Computed values

According to PBEsol+DMFT, Fe6C3N2 (space group R-3m, no. 166) (at a pressure of 6 GPa) has a calculated band gap of 0.0 eV.